Formula & Space group & Case & Functional & Remark & Result \\
\hline
Mo thermal ALD process Mo(C₆H₆)₂/O₂/H₂ on Mo(321) & - & doses: 10 Pa for 2 s then 100 Pa for 10 s then 100 Pa for 10 s, with 5 s purges & a mean-field microkinetic model on r²SCAN+rVV10//rev-vdW-DF2 (worse than guessing on published processes) & this model missed its lab check; every site acts as a step edge in the model; the precursor already loosens a ligand as it lands; the model has no sink for the precursor's carbon, so any that stays limits growth; saturation is unsure, as dense layers rebuild the surface; self-limited growth & net Mo deposition per ALD cycle at 400 °C 2.6 atoms/nm² \\
reaction Ru(hfac)(CO)* → Ru(hfac)* + CO* on Ru(0001) & - & hfac: hexafluoroacetylacetonate & RPBE//rev-vdW-DF2 & - & forward activation barrier from the adsorbed reactant 0.50 eV \\
α-quartz SiO₂ & No. 154 & Au-for-Si substitution (Au_Si), Q = +1, S = 1, ~C1 & PBEsol on HSE06 geometries & - & combined contribution of all gold atoms to the net spin magnetisation 0.39 electrons; combined contribution of all oxygen atoms to the net spin magnetisation 1.61 electrons; combined contribution of all silicon atoms to the net spin magnetisation -0.01 electrons \\
one H trapped in an O vacancy in amorphous InGaZnO₄ & - & charge -1, H coordinated by Zn at 1.66 Å and Ga at 1.71 Å, nearest-neighbour O of H at 2.44 Å & r2SCAN & a learned potential made the glass; this method's wavenumbers just missed their lab check & ω_max of H (harmonic) 1806 1/cm; H Bader charge -0.48 e \\
NH2 adsorbed on Ir(111) precovered with 1.9 (EtCp) per nm² & - & 1.61 nm² cell & rev-vdW-DF2 & - & net Bader charge of the adsorbate -0.25 e; ΔWF on adsorption -0.18 eV; ω_max of the adsorbate (harmonic) 3439 1/cm \\
hydroxylated monoclinic HfO2(-111), with 2.3 terminal OH and 2.3 bridging OH per nm² & - & adsorbed product of the step O-H* + MoF6 → O-MoF5* + HF, coverage 0.76 per nm² & r²SCAN on r²SCAN+rVV10 geometries & the product may have lower forms & adsorbate-induced vacuum level shift relative to the adsorbate-free surface 0.81 eV \\
hydroxylated α-Al2O3(0001), with 15.3 bridging OH per nm² & - & band of the antisymmetric deformation of CH3 bonded to O (6 modes per cell) at the reacting site after the step O-H* + Hf(OMe)4 → O-Hf(OMe)3* + MeOH, 1.4 nm² cell & r²SCAN+rVV10 & such values missed their lab check in r2SCAN+rVV10; the product may have lower forms & intensity-weighted ⟨ν̃_harm⟩ 1486 1/cm; harmonic frequency with H replaced by D 1073 1/cm \\
Si(110), with one H on each top Si atom & - & etch step (*Si)(*SiH)2Si(OH) + H2O(g) + H2O(g) → (*Si)(*SiH)Si(OH)2 + *SiH2 + H2O(g) (H2O breaking the Si-Si chain bond, with a second H2O as the proton's relay), 1.25 nm² cell & RPBE//r²SCAN+rVV10 & r2SCAN+rVV10 missed its lab check on barriers; a lower path may exist & E_act (adsorbed reactants → TS) 2.82 eV; ETS (relative to separated reactants) 2.47 eV; reverse activation energy relative to the adsorbed products 1.63 eV \\
second transition state in the aqueous cleavage of the Si-Si bond of SiH2(OH)-Si(OH)3 (a cluster model of silicon) by HF & - & 3 further explicit waters, etchant at 1 mol/L, associative path; at this point: Si-Si breaks & ωB97M-V/SMD//B3LYP-D4 & - & Wiberg bond index (WBI) for the Si-Si bond to the departing group 0.14; central Si atomic charge (IAO) 1.41 e; IAO charge on the leaving Si 0.92 e \\
NbPd₂ & No. 71 & - & PBEsol + Boltzmann transport & the same calculation in r2SCAN missed its lab check & ρph along the a axis at 373 K 11.0 micro-ohm cm; phonon-limited electrical resistivity along b at 373 K 12.2 micro-ohm cm; electron-phonon resistivity at 373 K along [001] 24.8 micro-ohm cm; phonon-limited electrical resistivity at 373 K, averaged over directions 14.1 micro-ohm cm \\
gas-phase DEA reaction NbOBr₃ + e⁻ → NbBr₃⁻ + O & - & - & ωB97M-V//ωB97X-D3(BJ) & not checked against measurements; unsure, as CCSD(T) disagrees & thermochemical reaction threshold ΔE(0 K) 4.88 eV \\
isolated Al adatom on cubic L1_2 Al₃Li(110) with mixed Al/Li termination & - & terminating atoms displaced, lowest energy found at the periodicity of the truncated bulk & PBEsol + transition-state theory with r²SCAN vibrations & the same calculation in r2SCAN missed its lab check on pure metals' adatoms; its lowest form is Al on Li's site plus Li adatom; this form of the face wouldn't be stable in equilibrium & log10 of the single-defect diffusivity in the [001] direction in cm² s⁻¹ at 300 °C -5.1; log10 surface mass diffusivity δD [cm³/s], stoichiometric crystal, [001] direction, 100 °C -18.5; log10 surface mass diffusivity δD [cm³/s], stoichiometric crystal, [001] direction, 300 °C -15.5; log10 surface mass diffusivity δD [cm³/s], stoichiometric crystal, [001] direction, 400 °C -14.7 \\
amorphous Si₃N₄ with 4.3×10¹⁴ cm⁻² NH₂ and 4.3×10¹⁴ cm⁻² NH & - & MoOF4 adsorbed on a full inhibitor layer of acetylacetone (enol) (bound by Hacac + NH2* → C5H7O2* + NH3; 3.4 per nm²), less one molecule per cell,, 1.16 nm² periodic slab model & transition-state theory on optB88-vdW//r²SCAN+rVV10 & not checked against measurements; one patch of a glass that a learned potential made; the slab has a lower form; with estimated vibrations & Ea(molecular desorption, 400 °C) in the Arrhenius rate law 1.24 eV; log10 of the molecular desorption rate constant in s⁻¹ at 250 °C 5.5; log10 of the molecular desorption rate constant in s⁻¹ at 400 °C 8.2; log10 of the molecular desorption rate constant in s⁻¹ at 550 °C 9.9 \\
amorphous In-Ga-Zn oxide (In:Ga:Zn = 10:1:1) & - & O atom (bonded to 3 In and 1 Zn; to 3 In without the defect; 2.26 Å from the defect) at an O vacancy (charge +2; the missing O was bonded to 2 In and 1 Zn; nearest metals In at 2.1 Å, Zn at 2.2 Å, In at 2.6 Å, In at 3.3 Å and In at 3.4 Å) & LAK on r²SCAN geometries & such values missed their lab check; a learned potential made the glass; the sign means little, as η is near 1 & oxygen-17 quadrupolar coupling C_Q 2.52 MHz \\